Calculated properties

- C26H20N4O18Tb2 (P-1): r²SCAN+rVV10 electron density-of-states effective mass 6.5 m_e, N_c at room temperature 4.2e+20 cm^-3, ΔE to next CB 0.00 eV, effective mass (holes) 32 m_e, m_dh* 16 m_e, effective density of states for holes at room temperature 1.6e+21 cm^-3
- Ca2YNbO6 (C2/m): DFT (r2SCAN) electron effective mass along the b axis 0.59 m_e, effective electron mass in the c direction 0.91 m_e, electron effective mass perpendicular to the bc plane 4.4 m_e
- LiNiN (Pmc2₁): r²SCAN shifted to the HSE06 gap refractive index along the a axis at 589 nm 6.48, n_b(589 nm) 2.95, c-axis refractive index at 589 nm 2.93
- SrRhPdGa2 (I-4m2): DFT (r2SCAN) modulus of rigidity (G) 41.1 GPa, Young's modulus 105 GPa, Poisson coefficient 0.28, volumetric mass density 7.42 g/cm³, bulk modulus under hydrostatic loading 76.5 GPa, universal anisotropy 0.43
- Nb5Si4 (P41212): DFT (r2SCAN) modulus of rigidity (G) 98.9 GPa, Young's modulus 254 GPa, Poisson coefficient 0.28, volumetric mass density 6.74 g/cm³, bulk modulus under hydrostatic loading 195 GPa, universal anisotropy 0.10
- NaCuRhF₆ (P4₂nm): r²SCAN+U E_above_hull 23 meV atom⁻¹, volumetric mass density 4.62 g/cm³
- La₂WMoC₃ (Cm): DFT (r2SCAN) unscreened intraband plasma energy 2.94 eV, lowest unscreened intraband plasma energy over electric-field directions 2.36 eV, energy of the lowest plasmon mode 15.15 eV, localized surface plasmon resonance quality factor −ε_1/ε_2 at 633 nm 0.04, solar energy absorption of an opaque layer 48 %, visible light transmittance of a 10 nm film 34 %
- Rb₄Ge₃B₆O₁₇ (Cc): r²SCAN shifted to the HSE06 gap direct absorption onset at α = 1 μm⁻¹ 6.65 eV, calculated absorption threshold measured from the band-gap energy 0.71 eV, direct absorption onset at α = 10 μm⁻¹ 7.48 eV, linear absorption coefficient (direct transitions, 589 nm) 0.00 per μm, ideal solar cell efficiency for a 0.5 μm thick absorber with direct absorption only 0.0 %
- Mg3Zn2Ga2 (Immm): DFT (r2SCAN) 3d-projected local density of states at the Fermi level per eV per zinc atom 0.008, 4s-projected local density of states at the Fermi level per eV per gallium atom 0.053, 4p-projected local density of states at the Fermi level per eV per gallium atom 0.42
- C₂₄H₁₂Br₂F₈N₆O₂ (P1̄): r²SCAN+rVV10 EFG tensor eigenvalue V_zz for O 19.5 ×10²¹ V/m², asymmetry parameter of the electric field gradient at O 0.45, O quadrupolar coupling magnitude 12.1 MHz, position of the highest-frequency peak in the oxygen NQR spectrum 3.49 MHz, EFG tensor eigenvalue V_zz for Br 85.1 ×10²¹ V/m², asymmetry parameter of the electric field gradient at Br 0.12
- KSeO₂Cl (P2₁/m): DFT (r2SCAN) energy spacing of the two uppermost valence bands 0.00 eV
- Mg₄ZnIn₃ (P4/mmm): DFT (r2SCAN) interband part of Im ε(ω) at a photon energy of 3 eV 7.3, interband part of Im ε(ω) at a photon energy of 5 eV 1.2
- Y2Ir4CuGa3 (P-4m2): DFT (r2SCAN) electron occupation of the 4s subshell per gallium atom 1.2, occupied Ga 4s band center relative to the Fermi level -7.34 eV, electron occupation of the 4p subshell per gallium atom 2.3, occupied Ga 4p band center relative to the Fermi level -3.57 eV
- NiPd₂I₆ (C2/m): r²SCAN+U+rVV10 first-neighbor distance r(Pd–I) 2.63 Å, first-neighbor distance r(Ni–I) 2.69 Å
- PdPtF5 (C2/c): DFT (r2SCAN) volumetric mass density 5.93 g/cm³
- CsSrScBr6 (P-31c): r²SCAN+rVV10 Sr quadrupolar coupling magnitude 16.1 MHz, position of the highest-frequency peak in the strontium NQR spectrum 2.68 MHz, EFG tensor eigenvalue V_zz for Sc -0.44 ×10²¹ V/m², asymmetry parameter of the electric field gradient at Sc 0.00, Sc quadrupolar coupling magnitude 2.32 MHz, position of the highest-frequency peak in the scandium NQR spectrum 0.497 MHz